First-principles data

| crystal | case | method | remark | log10 of the forward rate constant in s⁻¹ at 200 °C | log10 of the forward rate constant in s⁻¹ at 300 °C | log10 of the forward rate constant in s⁻¹ at 400 °C | log10(k_rev/s⁻¹) at 300 °C, per site at unit coverages |
|---|---|---|---|---|---|---|---|
| reaction Al(C2H5)2(dmap)* → Al(C2H5)(dmap)* + C2H5* on Al-terminated θ-CuAl2(001) | dmap: 1-dimethylamino-2-propoxide | harmonic transition-state theory on r2SCAN+rVV10//rev-vdW-DF2 | the same calculation in rev-vdW-DF2 missed its lab check on barriers | 7.1 | 8.1 | 8.8 | 6.8 |